{"compound": "D022 NbPd3", "space_group": "No. 139", "system": "yttrium dopant on a niobium site, 1 in every 9 substituted", "method": "r²SCAN+rVV10", "N(E) within ~0.4 eV of EF [states/eV per atom]": 0.438}
{"compound": "ZrHg", "space_group": "No. 123", "method": "r²SCAN+rVV10", "N(E) within ~0.4 eV of EF [states/eV per atom]": 0.894}
{"compound": "Th3P4-type La3S4", "method": "hybrid DFT (HSE06)", "remark": "doubtful: the average over energy may be far from the value at the Fermi level itself, and can even change the other way", "N(E) within ~0.4 eV of EF [states/eV per atom]": 0.573}
{"compound": "Ti2PtAl3", "space_group": "Imma", "system": "neutral O interstitial, 24-atom cell", "method": "r²SCAN-L", "N(E) within ~0.4 eV of EF [states/eV per atom]": 0.645}
{"compound": "IrCoPbO6", "space_group": "P312", "system": "neutral O vacancy, 27-atom cell", "method": "DFT (PBEsol)", "N(E) within ~0.4 eV of EF [states/eV per atom]": 0.672, "spin polarization ratio near the Fermi energy [%]": -3.00, "largest local magnetic moment (spin contribution) [μ_B]": 0.296}
{"compound": "EuBi2O4Cl", "space_group": "No. 123", "system": "neutral antisite bismuth on the europium sublattice, 32-atom simulation cell", "method": "DFT (r2SCAN)", "N(E) within ~0.4 eV of EF [states/eV per atom]": 0.118, "spin polarization ratio near the Fermi energy [%]": 84.94, "total spin moment per cell [μ_B]": 18, "largest local magnetic moment (spin contribution) [μ_B]": 5.881}
{"compound": "CrFe2GaC", "space_group": "No. 123", "system": "neutral chromium-site vacancy, 30-atom simulation cell", "method": "r²SCAN+rVV10", "N(E) within ~0.4 eV of EF [states/eV per atom]": 0.647, "spin polarization ratio near the Fermi energy [%]": -32.75, "total spin moment per cell [μ_B]": 36.8, "largest local magnetic moment (spin contribution) [μ_B]": 2.275}
{"compound": "Pt5S2Se3Te5", "space_group": "No. 156", "method": "HSE06+D3(BJ)", "N(E) within ~0.4 eV of EF [states/eV per atom]": 0.236}
{"compound": "Ta4Pt", "space_group": "No. 87", "system": "neutral platinum-site vacancy, 25-atom simulation cell", "method": "BEEF-vdW", "N(E) within ~0.4 eV of EF [states/eV per atom]": 0.838}
{"compound": "SrAuAl6", "space_group": "No. 123", "method": "DFT (PBEsol)", "N(E) within ~0.4 eV of EF [states/eV per atom]": 0.245}
{"compound": "MnSnIn4S8", "space_group": "No. 160", "system": "neutral indium-site vacancy (6-fold site), 28-atom simulation cell", "method": "DFT-LDA", "remark": "not the ground state", "N(E) within ~0.4 eV of EF [states/eV per atom]": 0.290, "spin polarization ratio near the Fermi energy [%]": -16.63, "total spin moment per cell [μ_B]": 6.439, "largest local magnetic moment (spin contribution) [μ_B]": 3.158}
{"compound": "Ge3Si3C4", "space_group": "No. 44", "system": "gallium dopant on a germanium site (site 1 of 3), 1 in every 15 substituted", "method": "DFT (r2SCAN)", "N(E) within ~0.4 eV of EF [states/eV per atom]": 0.109}
{"compound": "Zr2Ti2VC5", "space_group": "R-3m", "system": "Si substituting for C (next to 3 Ti and 3 Zr), 1 in 20", "method": "hybrid DFT (HSE06)", "N(E) within ~0.4 eV of EF [states/eV per atom]": 0.186}
{"compound": "Ca3Mg2Ag", "space_group": "No. 123", "system": "zinc dopant on a magnesium site, 1 in every 8 substituted", "method": "DFT (PBEsol)", "N(E) within ~0.4 eV of EF [states/eV per atom]": 0.752}
{"compound": "Hf5Ge3", "space_group": "No. 193", "method": "MS0", "N(E) within ~0.4 eV of EF [states/eV per atom]": 0.468}
{"compound": "Ti4Fe5Al", "space_group": "No. 123", "system": "neutral iron-site vacancy (next to 6 Fe and 8 Ti), 40-atom simulation cell", "method": "hybrid DFT (HSE06)", "N(E) within ~0.4 eV of EF [states/eV per atom]": 0.280}
{"compound": "Sc2AlN", "space_group": "No. 194", "method": "WC", "N(E) within ~0.4 eV of EF [states/eV per atom]": 0.581}
{"compound": "Mn4AlZn3", "space_group": "No. 229", "method": "DFT (PBEsol)", "N(E) within ~0.4 eV of EF [states/eV per atom]": 0.644, "spin polarization ratio near the Fermi energy [%]": -48.32, "arithmetic mean of the Voigt and Reuss shear moduli [GPa]": 57.87, "VRH-averaged elastic modulus E [GPa]": 153.4, "maximum phonon frequency at Γ (simulation cell) [cm^-1]": 351.6, "largest local magnetic moment (spin contribution) [μ_B]": 2.554}
{"compound": "MnAsSe4", "system": "neutral Mn vacancy in a sheet, 36-atom cell", "method": "r²SCAN+rVV10", "N(E) within ~0.4 eV of EF [states/eV per atom]": 0.432, "spin polarization ratio near the Fermi energy [%]": 9.98, "total spin moment per cell [μ_B]": 10.99, "largest local magnetic moment (spin contribution) [μ_B]": 3.171}
{"compound": "V3FeMn2Ge2N2", "space_group": "No. 42", "method": "DFT (r2SCAN)", "N(E) within ~0.4 eV of EF [states/eV per atom]": 0.622, "spin polarization ratio near the Fermi energy [%]": -29.65, "largest local magnetic moment (spin contribution) [μ_B]": 2.966}
{"compound": "CaRuBi2O8", "space_group": "P2/m", "system": "N substituting for O (site 1 of 3), 1 in 16", "method": "vdW-DF2", "N(E) within ~0.4 eV of EF [states/eV per atom]": 0.467}
{"compound": "yttrium monocarbide (YC)", "space_group": "No. 12", "system": "neutral yttrium-site vacancy (5-fold site), 24-atom simulation cell", "method": "hybrid DFT (HSE06)", "N(E) within ~0.4 eV of EF [states/eV per atom]": 0.397}
{"compound": "LaPt4Zn", "space_group": "F-43m", "system": "Ag substituting for Pt, 1 in 16", "method": "DFT (r2SCAN)", "N(E) within ~0.4 eV of EF [states/eV per atom]": 0.369}
{"compound": "HfCoAl2", "space_group": "No. 123", "method": "DFT (PBEsol)", "N(E) within ~0.4 eV of EF [states/eV per atom]": 0.654, "spin polarization ratio near the Fermi energy [%]": -1.33, "largest local magnetic moment (spin contribution) [μ_B]": 0.291}